Computed values

With r²SCAN, we obtain for Ca1 Co1 La1 Rh1 (space group Amm2) (remark: doubtful: it relaxed to a cell whose proportions differ from the given one's by over 8%) a bulk modulus of 48 GPa. With GGA-PBEsol, we obtain for NaLi2TaSSe3 (space group Cm) a bulk modulus of 9 GPa. Calculations on Mo2 Nb1 P4 Ta1 (space group Pmm2) with PET-OMAD-S (machine-learned potential) yield a bulk modulus of 201 GPa. With GGA-PBEsol, we obtain for F6 Fe1 In1 (space group R$\bar{3}$) (remark: not the ground state) a bulk modulus of 18 GPa. Calculations on Ge2 Pd3 Ru3 Si1 (space group Amm2) with GGA-PBEsol yield a bulk modulus of 210 GPa. With r²SCAN, we obtain for Sn1 Ta2 (space group I4/mmm) a bulk modulus of 177 GPa. With GGA-PBEsol, we obtain for Al1 Cu1 Y2 (space group P4/mmm) a bulk modulus of 72 GPa. With GGA-PBEsol, we obtain for Hg1 Pd2 Pt8 Zn1 (space group I4/mmm) a bulk modulus of 238 GPa.